[r²SCAN] L12 MnNi₃, Ti substituting for Ni, site fraction 1/24 (remark: doubtful): lattice constant a = 3.565 Å, mean distance from the doped site to its 12 nearest neighbours = 2.561 Å, change in volume per atom = 1.441 %
[r²SCAN] LaFeRuGe2 [I-4m2], neutral Ru vacancy, 25-atom cell: density of states within about 0.4 eV of the Fermi level = 0.705 states/eV per atom, spin polarisation near the Fermi level = -21.48 %, net spin moment of the cell = 9.567 μB, largest spin moment on one atom = 2.347 μB
[r²SCAN] HfZrAs2S2 [Imm2], (100) surface, 7.1 Å film: density of states within about 0.2 eV of the Fermi level = 0.238 states/eV per atom
[HSE] In₂AlSb₃ [Cm] (remark: doubtful: it includes the strain energy of another functional's geometry): formation energy = 0.02 eV/atom